DFT results

Calculations on Ni4Al3 (I4/mmm) with PBEsol yield a density of states within about 0.2 eV of the Fermi energy of 0.617 states/eV per atom. With TM, we obtain for ZrMo2SiC4 (#156) (+1% biaxial strain in (11-20), no Poisson relaxation) a density of states within about 0.2 eV of the Fermi energy of 0.351 states/eV per atom. Calculations on Lu2ScInN (#123) (with the lattice vectors of Y2ScInN) with PBEsol yield a density of states within about 0.2 eV of the Fermi energy of 0.457 states/eV per atom, a Hill-averaged shear modulus G_H of 67.74 GPa, a Hill-averaged Young's modulus of 159.3 GPa, a single-crystal elastic constant C11 of 166.1 GPa, a single-crystal elastic constant C12 of 26.77 GPa and a single-crystal elastic constant C13 of 42.96 GPa. With PBEsol, we obtain for KTlInTiCl6 (R3) a density of states within about 0.2 eV of the Fermi energy of 0.719 states/eV per atom, a spin polarization near the Fermi level of 100 % and a maximum local spin moment of 0.827 μB.